Computed values

compound & space group & theory & magnetic moment [μB per atom] \\
\hline
Bi1 O10 V5 & P1, #1 & r2SCAN+U & 0.44 \\
LiLuF4 (lithium lutetium fluoride) & I41/a, #88 & r2SCAN0 & 0.00 \\
S4 Si1 Zn2 & I-42m, #121 & B3LYP & 0.00 \\
Pd4SnSb3 & Imm2 & r2SCAN & 0.00 \\